Q: What does PBEsol give for the CNb₂Te (100) surface (Imm2, orthorhombic) (8.0-Å-thick slab)?
A: The electronic density of states near the Fermi level (within about 0.2 eV) is 0.609 states/eV per atom.

Task: estimate the RPBE result for a (111) thin film of Zr (zirconium) (~10 Å thick, outermost Zr replaced by Ti).
Answer: electronic density of states near the Fermi level (within about 0.2 eV) 1.495 states/eV per atom, degree of spin polarisation around E_F 27.13 % and maximum site-projected spin moment 0.833 μ_B

Task: estimate the PBE result for the (100) facet of cobalt zirconium silicide (Co₂ZrSi₂) (I4/mmm, tetragonal) (7.4-Å-thick slab).
Answer: electronic density of states near the Fermi level (within about 0.2 eV) 1.045 states/eV per atom

Q: What does PBE give for the fcc lanthanum (001) surface (Fm3̄m, cubic) (20.4-Å-thick slab) (remark: doubtful)?
A: The electronic density of states near the Fermi level (within about 0.2 eV) is 1.647 states/eV per atom.

Q: What does PBE give for a (11-20) film of Bi (about 12 Å thick, with Sn for the outermost Bi)?
A: The electronic density of states near the Fermi level (within about 0.2 eV) is 0.577 states/eV per atom.

Task: estimate the vdW-DF-cx result for the (112̄0) facet of zirconium titanium nitride (ZrTiN₂) (P6̄m2, hexagonal) (4.6-Å-thick slab).
Answer: electronic density of states near the Fermi level (within about 0.2 eV) 0.664 states/eV per atom

Q: What does PBEsol give for titanium molybdenum nitride (TiMoN) (Imma, orthorhombic)?
A: The electronic density of states near the Fermi level (within about 0.2 eV) is 0.600 states/eV per atom, the G_Hill is 113.4 GPa and the aggregate Young's modulus Y (VRH) is 292.8 GPa.

Q: What does rev-vdW-DF2 give for the (001) facet of titanium vanadium silicide (TiVSi₄) (P2/c, monoclinic) (8.1-Å-thick slab)?
A: The electronic density of states near the Fermi level (within about 0.2 eV) is 0.642 states/eV per atom.

Task: estimate the PBEsol result for CNZr₂ (R3̄m, rhombohedral).
Answer: electronic density of states near the Fermi level (within about 0.2 eV) 0.252 states/eV per atom and mean Fermi velocity ⟨v_F⟩ 8.172 10⁵ m/s

Q: What does rev-vdW-DF2 give for molybdenum rhenium sulfide (MoReS₄) (Cm, monoclinic)?
A: The electronic density of states near the Fermi level (within about 0.2 eV) is 0.441 states/eV per atom.

Q: What does r²SCAN give for a (112̄0) thin film of tantalum niobium carbide (TaNbC) (~9 Å thick, outermost Ta replaced by Hf)?
A: The electronic density of states near the Fermi level (within about 0.2 eV) is 0.493 states/eV per atom.

Q: What does PBEsol give for the (001) facet of hafnium molybdenum silicide (HfMoSi) (Pnma, orthorhombic) (16.3-Å-thick slab)?
A: The electronic density of states near the Fermi level (within about 0.2 eV) is 0.519 states/eV per atom.

Q: What does optB86b-vdW give for a free-standing 2D crystal of MoReS₂Te₂ (Cm, monoclinic) (2-layer stack)?
A: The electronic density of states near the Fermi level (within about 0.2 eV) is 0.431 states/eV per atom.

Task: estimate the PBEsol result for the (110) facet of Ti-Ru-Ni-Al compound TiRuNiAl (P4mm, tetragonal) (6.4-Å-thick slab).
Answer: electronic density of states near the Fermi level (within about 0.2 eV) 0.479 states/eV per atom

Q: What does PBEsol give for the (100) surface of Co2NiSi6 (Immm) (5.7 Å film)?
A: The electronic density of states near the Fermi level (within about 0.2 eV) is 0.472 states/eV per atom.

Task: estimate the PBE result for CNbTaTe (Imm2, orthorhombic) (remark: doubtful).
Answer: electronic density of states near the Fermi level (within about 0.2 eV) 0.255 states/eV per atom

Task: estimate the LDA result for a free-standing 2D crystal of HfSeTe (P3m1, trigonal) (5-layer stack).
Answer: electronic density of states near the Fermi level (within about 0.2 eV) 0.211 states/eV per atom

Task: estimate the r²SCAN result for the (010) facet of Mn-Fe compound MnFe₃ (Cmmm, orthorhombic) (4.0-Å-thick slab).
Answer: electronic density of states near the Fermi level (within about 0.2 eV) 1.326 states/eV per atom, degree of spin polarisation around E_F -42.16 % and maximum site-projected spin moment 2.911 μ_B

Q: What does PW91 give for the (010) facet of Y-Zr-Pt compound YZrPt₂ (Amm2, orthorhombic) (7.0-Å-thick slab)?
A: The electronic density of states near the Fermi level (within about 0.2 eV) is 0.508 states/eV per atom.

Q: What does r²SCAN give for the (010) facet of Fe-Co-Ni compound Fe₆Co₅Ni (Cmmm, orthorhombic) (5.9-Å-thick slab)?
A: The electronic density of states near the Fermi level (within about 0.2 eV) is 0.659 states/eV per atom, the degree of spin polarisation around E_F is -65.75 % and the maximum site-projected spin moment is 3.149 μ_B.

Task: estimate the PBE result for the (110) surface of CsCl-type LaHg (Pm-3m) (13.8 Å film).
Answer: electronic density of states near the Fermi level (within about 0.2 eV) 1.302 states/eV per atom

Q: What does LDA give for the (112̄0) facet of tantalum lead selenide (TaPbSe₂) (P6̄m2, hexagonal) (6.8-Å-thick slab) (remark: doubtful)?
A: The electronic density of states near the Fermi level (within about 0.2 eV) is 0.354 states/eV per atom.

Task: estimate the PBE result for the (010) surface of Ta2AsP (Imm2) (6.8 Å film).
Answer: electronic density of states near the Fermi level (within about 0.2 eV) 0.539 states/eV per atom

Q: What does PBE give for Heusler Co₂SnTi (Fm3̄m, cubic) (remark: doubtful)?
A: The electronic density of states near the Fermi level (within about 0.2 eV) is 0.356 states/eV per atom.

Task: estimate the PBE result for the (111) surface of antifluorite Be2B (Fm-3m) (10.6 Å film).
Answer: electronic density of states near the Fermi level (within about 0.2 eV) 0.317 states/eV per atom

Q: What does PBE give for the (112̄0) facet of AlB₂ (aluminum diboride) (P6/mmm, hexagonal) (6.0-Å-thick slab)?
A: The electronic density of states near the Fermi level (within about 0.2 eV) is 0.235 states/eV per atom.

Q: What does PW91 give for the Ti-Mn-Sn compound TiMn₂Sn (Ama2, orthorhombic) (remark: doubtful)?
A: The electronic density of states near the Fermi level (within about 0.2 eV) is 0.852 states/eV per atom, the degree of spin polarisation around E_F is -11.08 % and the maximum site-projected spin moment is 2.192 μ_B.

Task: estimate the PBE result for the (001) facet of NbGe₂ (niobium digermanide) (I4/mmm, tetragonal) (8.5-Å-thick slab).
Answer: electronic density of states near the Fermi level (within about 0.2 eV) 0.386 states/eV per atom

Q: What does vdW-DF-cx give for the (100) surface of rutile CrO2 (P42/mnm) (8.9 Å film)?
A: The electronic density of states near the Fermi level (within about 0.2 eV) is 0.377 states/eV per atom, the degree of spin polarisation around E_F is 99.98 % and the maximum site-projected spin moment is 2.204 μ_B.

Q: What does PBEsol+D3 give for the (001) facet of strontium copper oxide (Sr₂CuO₄) (I4/mmm, tetragonal) (18.3-Å-thick slab)?
A: The electronic density of states near the Fermi level (within about 0.2 eV) is 0.649 states/eV per atom.

Q: What does PBE+D3(BJ) give for HfSTe (P3m1, trigonal)?
A: The electronic density of states near the Fermi level (within about 0.2 eV) is 0.220 states/eV per atom.

Q: What does PBEsol give for the (111) facet of Nb (niobium) (17.9-Å-thick slab) (remark: doubtful)?
A: The electronic density of states near the Fermi level (within about 0.2 eV) is 1.360 states/eV per atom.